Computed values

1. added Sc atom in a-SiCN:H (H content 39 at.%), total cell charge +1, mean over cells of the lowest-energy site: DFT-r2SCAN (remark: this method missed its lab check; the glass is a bond-switching model) NN distance around Sc 1.98 Å